formula & space group & functional & result \\
\hline
orthorhombic Ca$_2$Pt$_2$Sn & Immm & r²SCAN & absorption of a small sphere in water (400 to 700 nm) 24 μm²/μm³; absorption of a small sphere in water (700 to 1350 nm) 6.6 μm²/μm³ \\
BaCa2 & Fd-3m & r²SCAN & states at the Fermi level 0.95 per eV per atom \\
triclinic C$_{28}$H$_{20}$Cl$_6$N$_4$ & P-1 & r2SCAN+rVV10 & electrons per atom (filled shells, Cl 3p) 5.1; band centre from the valence band top (filled shells, Cl 3p) -3.72 eV \\
tetragonal CoF$_6$LiTl & P4$_2$nm & r2SCAN+U & electrons per atom (filled shells, Tl 6s) 0.6; band centre from the valence band top (filled shells, Tl 6s) -6.61 eV; electrons per atom (filled shells, Tl 6p) 0.5; band centre from the valence band top (filled shells, Tl 6p) -4.57 eV; electrons per atom (filled shells, Co 3d) 7.1; band centre from the valence band top (filled shells, Co 3d) -2.05 eV \\
tetragonal As$_5$BrCa$_8$ & I-4 & r2SCAN+SOC & r2SCAN gap with the coupling 1.79 eV \\
hexagonal Ba$_3$P$_4$Sb$_2$Sr$_3$ & P-62m & r2SCAN+rVV10 & electrons per atom (filled shells, P 3p) 4.5; band centre from the valence band top (filled shells, P 3p) -1.97 eV \\
hexagonal BCaSi & P-6m2 & r²SCAN & interband ε2 (3 eV) 6.8; interband ε2 (5 eV) 13 \\
orthorhombic AuPtSc$_2$ & Amm2 & r²SCAN & states at Fermi level with spin-orbit coupling 0.52 per eV per atom \\
trigonal As$_2$Ca$_2$Ra & P-3m1 & r2SCAN+SOC & valence spin splitting 0.00 meV; valence spin splitting coefficient α 0.00 eV Å; conduction spin splitting 0.00 meV; conduction spin splitting coefficient α 0.00 eV Å \\
rocksalt BaSe & - & r2SCAN+rVV10 & bulk over shear modulus 1.73; longitudinal sound speed 3.81 km/s; transverse sound speed 2.18 km/s; mean sound speed 2.42 km/s; Debye temperature 218 K; minimum lattice thermal conductivity 0.42 W/(m K) \\
orthorhombic AlTi$_2$ & Cmcm & r²SCAN & elastic constant (C11) 167 GPa; elastic constant (C12) 78.1 GPa; elastic constant (C13) 63.9 GPa; elastic constant (C22) 210 GPa; elastic constant (C23) 48.6 GPa; elastic constant (C33) 231 GPa \\
tetragonal Cu$_2$O$_4$Sb$_2$Se$_2$Zr & I4/mmm & r²SCAN & permittivity at 633 nm (ε1) 11; permittivity at 633 nm (ε2) 11 \\
monoclinic In$_8$Mg$_2$Sn & C2/m & r²SCAN & plasma frequency 6.42 eV; rms Fermi velocity 9.95 ×10⁵ m/s; resistivity times mean free path 12.5 ×10⁻¹⁶ Ω m²; lowest plasma frequency 5.96 eV; highest plasma frequency 7.12 eV; resistivity times mean free path along best axis 10.6 ×10⁻¹⁶ Ω m² \\
tetragonal GaLa$_2$Pd$_4$Si$_3$ & P-4m2 & r²SCAN & states at the Fermi level per eV per atom of its element (La 5d) 0.82; states at the Fermi level per eV per atom of its element (La 4f) 0.078; states at the Fermi level per eV per atom of its element (Pd 4d) 0.28; states at the Fermi level per eV per atom of its element (Ga 4s) 0.033; states at the Fermi level per eV per atom of its element (Ga 4p) 0.53; states at the Fermi level per eV per atom of its element (Si 3p) 0.52 \\
ZrV5Mo6 & Immm & r²SCAN & wavelength (dip in reflectance) 440 nm; reflectance (dip in reflectance) 56 % \\
tetragonal Ba$_5$Bi$_2$OS & P4/mmm & r2SCAN+rVV10 & elastic constant (C11) 71.2 GPa; elastic constant (C12) 19.7 GPa; elastic constant (C13) 20.5 GPa; elastic constant (C33) 72.5 GPa; elastic constant (C44) 18.6 GPa; elastic constant (C66) 23.5 GPa \\